Relaxed structures from a DFT study of C on Sb's site at the Sb core of the 30° Shockley partial in AlSb (F-43m)

They can include metastable forms and reference structures, such as a clean host or a free molecule. Learned potentials proposed many of the starting structures, and made any amorphous part.

The defect in the dipole's cell (Al288CSb287, charge -1), relaxed in r2SCAN:
576
Lattice="23.3494 -21.4254 1.0394 22.1577 21.4254 -0.9375 0 0 17.4789" pbc="T T T"
Sb 13.609 10.237 -0.399
Al 16.15 11.123 -0.262
Al 31.295 11.159 -0.326
Sb 18.714 6.669 -0.211
Sb 26.306 6.672 -0.178
Al 21.245 7.555 -0.174
Al 28.821 7.565 -0.236
Sb 21.225 10.23 -0.19
Sb 28.792 10.239 -0.24
Al 23.752 11.121 -0.184
Sb 16.186 13.808 -0.233
Al 18.726 14.696 -0.155
Al 26.279 14.69 -0.177
Sb 23.861 3.104 -0.09
Al 18.771 3.996 -0.135
Al 26.376 3.998 -0.117
Sb 23.76 13.795 -0.145
Sb 18.801 17.374 -0.062
Sb 26.301 17.358 -0.098
Al 23.983 0.43 0.042
Al 21.344 18.281 -0.036
Al 16.494 0.436 0.099
Al 14.14 -3.17 0.298
Al 29.268 -3.117 0.254
Sb 14.033 -0.503 0.271
Sb 31.913 -7.562 0.422
Sb 34.467 -3.907 0.417
Al 11.668 -6.794 0.543
Al 34.446 -6.613 0.524
Sb 9.14 -7.612 0.646
Sb 11.698 -4.158 0.598
Al 6.643 -3.159 0.761
Al 37.031 -3.062 0.911
Sb 6.756 -0.486 0.98
Al 4.316 0.481 1.095
Sb 44.925 -0.463 1.17
Al 42.422 0.446 1.234
Sb 4.639 3.139 1.322
Sb 37.203 -0.4 1.368
Al 7.227 3.956 1.421
Sb 7.254 6.65 1.507
Al 37.581 4.089 1.616
Sb 37.617 6.753 1.656
Al 9.793 7.542 1.704
Sb 12.343 2.897 1.814
Sb 35.074 3.264 1.81
Al 32.583 7.63 1.805
Sb 32.566 10.29 1.832
Al 12.344 11.168 1.76
C 10.435 -0.727 1.931
Al 14.869 3.9 1.944
Sb 14.868 6.606 1.865
Sb 30.091 6.685 1.938
Sb 17.414 10.215 1.934
Al 30.155 4.008 2.004
Sb 22.525 6.675 2.017
Al 17.406 7.527 1.957
Al 25.048 7.571 2.006
Sb 25.029 10.249 1.995
Al 19.95 11.112 1.992
Al 27.549 11.158 1.951
Sb 19.977 13.794 2.031
Sb 27.57 13.839 1.984
Al 22.508 14.691 2.05
Sb 32.742 -0.448 2.12
Sb 20.062 3.111 2.069
Sb 27.648 3.109 2.07
Al 22.586 4 2.082
Sb 22.57 17.368 2.142
Al 25.099 18.273 2.119
Sb 25.292 -0.46 2.222
Al 12.223 0.152 2.197
Al 27.804 0.436 2.182
Sb 17.707 -0.455 2.314
Al 20.213 0.442 2.254
Sb 20.412 -18.297 2.395
Al 22.935 -17.396 2.358
Sb 22.998 -14.718 2.441
Sb 22.923 -4.017 2.38
Al 17.858 -3.128 2.413
Al 25.445 -3.131 2.382
Al 17.974 -13.801 2.506
Al 25.529 -13.833 2.453
Sb 25.55 -11.153 2.484
Sb 17.975 -11.131 2.536
Al 28.085 -10.27 2.532
Al 20.493 -10.248 2.486
Sb 20.467 -7.575 2.47
Sb 28.074 -7.589 2.502
Al 22.988 -6.69 2.451
Sb 15.359 -4.022 2.517
Sb 30.565 -4.01 2.481
Al 33.092 -3.074 2.533
Al 10.411 -2.696 2.465
Al 15.415 -6.69 2.558
Al 30.606 -6.689 2.582
Al 35.06 0.723 2.619
Sb 33.166 -11.184 2.69
Al 12.928 -10.262 2.682
Sb 12.912 -7.598 2.728
Sb 35.718 -7.557 2.741
Al 8.742 0.164 2.706
Al 7.926 -6.644 2.83
Sb 8.006 -3.963 2.868
Al 38.269 -6.701 2.98
Sb 38.331 -4.02 3.07
Al 40.896 -3.142 3.17
Sb 3.106 -0.473 3.253
Al 0.616 0.454 3.309
Sb 41.164 -0.471 3.399
Al 38.665 0.406 3.504
Sb 8.596 2.888 3.505
Sb 38.806 3.11 3.751
Al 11.076 3.896 3.915
Sb 11.083 6.602 3.909
Al 36.363 7.626 3.863
Al 33.867 4.185 4.005
Sb 33.826 6.825 3.996
Al 13.608 7.54 4.024
Sb 13.614 10.239 3.967
Al 31.306 11.17 4.03
Al 28.829 7.58 4.126
Sb 28.798 10.254 4.124
Al 16.15 11.131 4.106
Sb 16.177 13.817 4.139
Sb 16.217 3.095 4.168
Sb 31.423 3.112 4.176
Al 18.756 3.985 4.228
Al 26.378 4.001 4.248
Sb 18.708 6.663 4.156
Sb 26.316 6.677 4.187
Al 21.24 7.554 4.192
Sb 21.229 10.232 4.176
Al 23.757 11.129 4.182
Sb 23.781 13.807 4.218
Al 18.718 14.698 4.218
Al 26.306 14.713 4.182
Al 31.517 0.415 4.33
Sb 23.865 3.108 4.275
Sb 18.782 17.376 4.319
Sb 26.385 17.388 4.261
Al 21.321 18.278 4.339
Sb 21.52 -0.455 4.423
Sb 29.015 -0.459 4.413
Al 16.272 0.428 4.407
Al 24.025 0.437 4.399
Sb 24.184 -18.292 4.537
Sb 13.709 -0.475 4.471
Al 19.154 -17.398 4.597
Al 26.729 -17.401 4.553
Sb 26.792 -14.722 4.641
Al 21.736 -13.825 4.635
Sb 24.257 -7.583 4.646
Sb 19.14 -4.018 4.592
Sb 26.727 -4.025 4.591
Al 21.65 -3.127 4.556
Al 29.253 -3.123 4.631
Sb 19.215 -14.717 4.675
Al 29.336 -13.845 4.71
Sb 29.365 -11.157 4.729
Sb 21.75 -11.146 4.668
Al 24.276 -10.26 4.665
Al 16.716 -10.247 4.732
Sb 16.691 -7.58 4.725
Al 19.202 -6.689 4.658
Al 26.787 -6.701 4.672
Al 14.041 -3.121 4.682
Sb 14.207 -11.143 4.831
Al 31.903 -10.257 4.85
Sb 31.918 -7.559 4.792
Al 11.586 -6.572 4.839
Sb 11.493 -3.852 4.765
Sb 34.487 -3.905 4.782
Al 34.454 -6.613 4.89
Sb 9.127 -7.585 5
Al 6.757 -3.111 5.1
Sb 7.17 -0.453 5.078
Al 35.12 0.722 5.235
Al 37.073 -3.095 5.26
Al 4.593 0.42 5.322
Sb 44.838 -0.465 5.563
Al 42.34 0.449 5.641
Sb 37.438 -0.467 5.717
Sb 4.688 3.098 5.66
Al 7.269 3.907 5.677
Sb 7.274 6.617 5.824
Al 37.607 4.092 5.957
Sb 37.624 6.756 6.028
Sb 35.117 3.241 6.133
Al 9.801 7.529 6.056
Al 12.345 11.165 6.126
Sb 12.393 3.038 6.211
Sb 14.895 6.657 6.242
Al 32.576 7.646 6.205
Sb 32.559 10.306 6.207
Al 14.928 3.97 6.331
Al 30.143 4.015 6.341
Sb 30.084 6.693 6.305
Al 17.432 7.553 6.328
Sb 17.427 10.235 6.3
Al 27.528 11.118 6.321
Sb 20.057 3.109 6.429
Sb 27.638 3.111 6.44
Al 22.582 3.992 6.447
Sb 22.518 6.667 6.382
Al 25.04 7.555 6.371
Sb 25.01 10.228 6.363
Al 19.963 11.123 6.359
Sb 19.991 13.802 6.394
Sb 27.521 13.786 6.36
Al 22.522 14.7 6.409
Sb 32.96 -0.389 6.472
Sb 22.593 17.376 6.494
Al 25.123 18.291 6.457
Sb 17.685 -0.453 6.562
Sb 25.258 -0.463 6.615
Al 20.2 0.438 6.563
Al 27.761 0.436 6.584
Al 22.923 -17.394 6.73
Sb 20.395 -18.295 6.769
Sb 22.993 -14.716 6.812
Al 25.523 -13.824 6.82
Sb 20.463 -7.574 6.847
Al 22.984 -6.691 6.826
Sb 15.351 -4.03 6.833
Sb 22.917 -4.017 6.757
Sb 30.59 -3.988 6.845
Al 17.849 -3.121 6.754
Al 25.438 -3.133 6.756
Al 12.654 0.409 6.792
Al 17.978 -13.797 6.875
Sb 17.974 -11.127 6.911
Sb 25.551 -11.145 6.852
Al 28.087 -10.261 6.9
Al 20.492 -10.247 6.859
Sb 28.084 -7.578 6.87
Al 15.407 -6.697 6.903
Al 30.619 -6.674 6.95
Al 33.123 -3.04 6.89
Al 12.918 -10.239 6.997
Sb 12.888 -7.569 6.97
Sb 33.17 -11.194 7.054
Sb 35.715 -7.558 7.113
Al 7.87 -6.745 7.215
Al 10.392 -3.264 7.162
Sb 7.876 -4.09 7.292
Al 38.263 -6.697 7.361
Sb 38.314 -4.014 7.468
Sb 3.2 -0.451 7.488
Al 8.011 0.455 7.497
Al 40.877 -3.132 7.553
Al 0.686 0.449 7.597
Sb 10.375 -0.662 7.828
Sb 41.072 -0.454 7.825
Sb 8.478 3.084 7.943
Al 38.564 0.481 7.967
Sb 38.79 3.158 8.136
Al 36.353 7.647 8.225
Al 11.061 3.909 8.323
Al 33.867 4.067 8.347
Sb 11.067 6.613 8.288
Sb 13.613 10.246 8.339
Sb 33.849 6.741 8.352
Al 13.602 7.549 8.398
Al 31.29 11.151 8.407
Sb 16.265 3.109 8.546
Sb 31.389 3.14 8.533
Sb 18.724 6.681 8.528
Al 28.818 7.558 8.5
Sb 21.229 10.236 8.548
Sb 28.787 10.23 8.496
Al 16.156 11.13 8.475
Sb 16.19 13.813 8.504
Al 31.603 0.475 8.616
Sb 23.854 3.102 8.646
Al 18.785 4.007 8.601
Al 26.371 3.994 8.62
Sb 26.302 6.668 8.56
Al 21.253 7.561 8.563
Al 23.754 11.124 8.553
Sb 23.76 13.799 8.592
Al 18.731 14.7 8.581
Al 26.279 14.692 8.557
Sb 26.312 17.365 8.638
Sb 29.092 -0.448 8.748
Sb 18.808 17.378 8.675
Al 21.353 18.283 8.698
Sb 21.447 -0.453 8.792
Al 16.555 0.45 8.792
Al 23.967 0.429 8.776
Sb 24.202 -18.297 8.887
Al 26.747 -17.409 8.886
Al 21.626 -3.123 8.923
Sb 14.102 -0.485 8.886
Al 19.154 -17.392 8.975
Sb 19.215 -14.713 9.047
Sb 26.801 -14.729 8.99
Al 29.35 -13.871 9.043
Al 21.736 -13.823 9.006
Sb 21.754 -11.145 9.038
Al 24.28 -10.257 9.035
Sb 24.264 -7.58 9.014
Al 19.18 -6.682 9.025
Al 26.793 -6.694 9.039
Sb 19.11 -4.007 8.956
Sb 26.738 -4.016 8.957
Al 14.133 -3.165 9.044
Al 29.267 -3.116 8.993
Sb 29.37 -11.175 9.084
Al 16.699 -10.242 9.102
Sb 16.663 -7.57 9.094
Sb 14.173 -11.101 9.191
Al 31.904 -10.266 9.213
Sb 31.914 -7.566 9.16
Al 11.682 -6.847 9.24
Sb 11.701 -4.222 9.245
Sb 34.468 -3.908 9.156
Al 34.447 -6.615 9.263
Sb 9.134 -7.622 9.376
Al 6.659 -3.149 9.494
Sb 6.72 -0.457 9.648
Al 37.033 -3.063 9.65
Al 4.273 0.473 9.775
Sb 44.947 -0.462 9.896
Al 42.438 0.444 9.968
Sb 37.205 -0.401 10.11
Sb 4.623 3.133 10.052
Al 7.19 4.002 10.112
Sb 7.244 6.683 10.226
Al 37.579 4.097 10.354
Sb 37.612 6.764 10.394
Al 9.796 7.537 10.44
Sb 35.073 3.267 10.548
Al 32.582 7.628 10.544
Al 12.346 11.169 10.5
Sb 12.436 3.065 10.575
Sb 14.907 6.678 10.608
Sb 32.564 10.288 10.569
Sb 10.442 -0.665 10.741
Al 14.959 3.998 10.696
Al 30.152 4.006 10.743
Sb 30.089 6.683 10.677
Al 17.441 7.566 10.699
Al 25.04 7.555 10.747
Sb 17.43 10.245 10.675
Sb 25.011 10.229 10.735
Al 19.963 11.129 10.732
Al 27.529 11.117 10.691
Sb 27.523 13.788 10.725
Sb 20.06 3.11 10.811
Sb 27.644 3.108 10.809
Al 22.584 3.994 10.823
Sb 22.518 6.668 10.757
Sb 19.984 13.807 10.771
Al 22.514 14.7 10.789
Sb 32.744 -0.448 10.859
Al 27.795 0.434 10.92
Sb 22.576 17.376 10.881
Al 25.104 18.281 10.855
Sb 25.279 -0.46 10.958
Al 12.823 0.441 11.025
Al 20.209 0.441 10.993
Sb 20.417 -18.299 11.13
Al 22.941 -17.398 11.088
Sb 22.918 -4.014 11.115
Al 25.441 -3.131 11.12
Sb 17.699 -0.449 11.052
Sb 23.002 -14.721 11.176
Al 17.972 -13.799 11.245
Al 25.533 -13.835 11.182
Sb 25.552 -11.155 11.218
Al 20.49 -10.246 11.224
Sb 20.461 -7.572 11.206
Sb 28.075 -7.593 11.236
Al 22.984 -6.689 11.189
Sb 30.565 -4.011 11.219
Al 17.861 -3.12 11.151
Sb 17.971 -11.129 11.273
Al 28.088 -10.275 11.258
Al 15.409 -6.694 11.297
Al 30.607 -6.69 11.319
Sb 15.359 -4.02 11.252
Al 33.093 -3.074 11.272
Sb 33.169 -11.187 11.428
Al 12.926 -10.258 11.422
Al 10.405 -3.271 11.374
Al 35.061 0.725 11.357
Sb 12.904 -7.593 11.468
Sb 35.721 -7.556 11.48
Al 7.876 -6.75 11.577
Sb 7.891 -4.089 11.635
Al 38.271 -6.7 11.719
Al 8.175 0.455 11.733
Sb 38.335 -4.019 11.809
Al 40.901 -3.14 11.907
Sb 3.128 -0.464 11.99
Al 0.628 0.45 12.045
Sb 41.177 -0.469 12.137
Al 38.674 0.407 12.241
Sb 8.501 3.082 12.289
Sb 38.809 3.112 12.486
Al 36.36 7.633 12.605
Al 11.078 3.891 12.699
Al 33.867 4.186 12.745
Sb 11.074 6.601 12.659
Sb 33.824 6.827 12.737
Sb 13.612 10.243 12.712
Al 13.605 7.544 12.772
Al 16.151 11.134 12.849
Al 31.308 11.149 12.775
Sb 16.236 3.105 12.926
Sb 31.422 3.112 12.915
Sb 18.714 6.67 12.901
Sb 26.313 6.671 12.929
Al 21.245 7.556 12.936
Al 28.828 7.571 12.868
Sb 21.229 10.233 12.919
Sb 28.796 10.243 12.866
Al 23.755 11.126 12.925
Sb 16.178 13.82 12.88
Al 26.296 14.7 12.93
Sb 23.863 3.106 13.017
Al 18.772 3.993 12.978
Al 26.376 3.997 12.989
Sb 23.772 13.804 12.962
Al 18.72 14.7 12.959
Sb 26.359 17.379 13.011
Sb 29.012 -0.46 13.149
Al 24.017 0.434 13.141
Al 31.516 0.414 13.067
Sb 18.783 17.378 13.058
Al 21.323 18.282 13.079
Sb 21.508 -0.455 13.171
Al 16.36 0.44 13.214
Sb 24.178 -18.294 13.273
Al 19.158 -17.399 13.333
Al 26.715 -17.394 13.284
Sb 19.142 -4.017 13.329
Sb 26.726 -4.028 13.327
Al 21.651 -3.126 13.295
Sb 19.218 -14.718 13.411
Sb 26.788 -14.716 13.376
Al 21.739 -13.826 13.37
Al 29.327 -13.829 13.441
Sb 21.751 -11.147 13.404
Al 24.279 -10.262 13.4
Sb 24.256 -7.584 13.381
Al 19.201 -6.689 13.397
Al 26.788 -6.706 13.408
Al 14.082 -3.122 13.429
Al 29.252 -3.123 13.369
Sb 13.82 -0.457 13.377
Sb 29.363 -11.145 13.464
Al 16.715 -10.248 13.472
Sb 16.689 -7.581 13.463
Sb 31.919 -7.558 13.529
Sb 34.489 -3.904 13.521
Sb 14.201 -11.133 13.578
Al 31.904 -10.255 13.587
Al 11.612 -6.643 13.643
Al 34.455 -6.612 13.63
Sb 9.13 -7.61 13.749
Sb 11.563 -3.938 13.684
Al 6.734 -3.161 13.876
Al 37.075 -3.094 13.998
Sb 7.057 -0.486 14.006
Al 35.121 0.722 13.973
Al 4.513 0.439 14.136
Sb 44.856 -0.461 14.31
Al 42.352 0.448 14.382
Sb 4.649 3.119 14.411
Sb 37.441 -0.466 14.452
Al 7.197 4.002 14.469
Sb 7.251 6.683 14.586
Al 37.609 4.091 14.693
Sb 37.626 6.754 14.765
Al 9.797 7.542 14.804
Sb 35.118 3.241 14.872
Al 32.577 7.642 14.949
Al 12.345 11.17 14.871
Sb 12.362 3.003 14.989
Sb 14.882 6.641 14.986
Sb 30.085 6.691 15.049
Sb 17.421 10.228 15.042
Sb 32.562 10.301 14.957
Al 14.909 3.948 15.078
Al 30.144 4.014 15.082
Sb 22.519 6.667 15.126
Al 17.421 7.544 15.07
Al 25.041 7.555 15.113
Sb 25.011 10.228 15.105
Al 19.957 11.119 15.101
Al 27.53 11.117 15.063
Sb 19.986 13.798 15.137
Sb 27.524 13.786 15.103
Sb 32.96 -0.389 15.209
Sb 20.063 3.108 15.18
Sb 27.639 3.109 15.18
Al 22.586 3.992 15.192
Al 22.517 14.697 15.155
Sb 22.582 17.375 15.238
Al 25.109 18.29 15.212
Al 20.215 0.438 15.333
Al 27.762 0.435 15.322
Sb 17.706 -0.459 15.371
Sb 25.26 -0.465 15.353
Sb 20.397 -18.295 15.508
Al 22.924 -17.394 15.471
Sb 22.919 -4.019 15.495
Al 17.869 -3.128 15.504
Al 25.44 -3.135 15.495
Sb 22.994 -14.716 15.551
Al 17.98 -13.799 15.612
Al 25.524 -13.822 15.563
Sb 17.976 -11.129 15.649
Sb 25.551 -11.144 15.591
Al 28.088 -10.263 15.644
Al 20.495 -10.249 15.596
Sb 20.465 -7.575 15.584
Sb 28.084 -7.579 15.61
Al 22.986 -6.693 15.563
Sb 15.376 -4.038 15.581
Sb 30.589 -3.988 15.583
Al 33.123 -3.039 15.628
Al 15.419 -6.703 15.651
Al 30.619 -6.673 15.688
Al 12.591 0.383 15.693
Sb 33.169 -11.184 15.796
Al 12.923 -10.248 15.764
Sb 12.903 -7.579 15.777
Sb 35.715 -7.555 15.854
Al 7.879 -6.755 15.959
Al 10.378 -3.197 16.033
Al 38.263 -6.696 16.102
Sb 7.885 -4.101 16.052
Sb 38.313 -4.013 16.208
Al 40.876 -3.132 16.293
Sb 3.189 -0.453 16.3
Al 0.678 0.451 16.367
Al 8.029 0.467 16.363
Sb 41.073 -0.454 16.561
Al 38.564 0.479 16.703
Sb 8.45 3.11 16.672
Sb 38.791 3.156 16.874
Sb 10.34 -0.654 17.021
Sb 11.055 6.614 17.029
Al 36.359 7.634 16.968
Al 11.031 3.91 17.094
Al 33.868 4.064 17.087
Sb 33.851 6.737 17.094
Al 13.59 7.537 17.143
Sb 16.248 3.09 17.289
Sb 31.39 3.139 17.273
Al 31.604 0.474 17.355
Sb 21.469 -0.456 17.546
Sb 29.094 -0.449 17.486
Sb 24.193 -18.294 17.637
Al 19.155 -17.392 17.715
Al 26.734 -17.4 17.65
Sb 26.795 -14.722 17.74
Al 21.737 -13.823 17.746
Sb 19.123 -4.014 17.705
Sb 26.739 -4.018 17.696
Al 21.636 -3.127 17.667
Sb 19.216 -14.713 17.786
Al 29.343 -13.86 17.822
Sb 29.367 -11.167 17.839
Sb 21.756 -11.145 17.777
Al 24.281 -10.258 17.776
Al 16.705 -10.246 17.843
Sb 16.674 -7.575 17.839
Sb 24.265 -7.581 17.754
Al 19.19 -6.688 17.768
Al 26.794 -6.695 17.779
Sb 14.184 -11.118 17.942
Al 31.901 -10.26 17.957
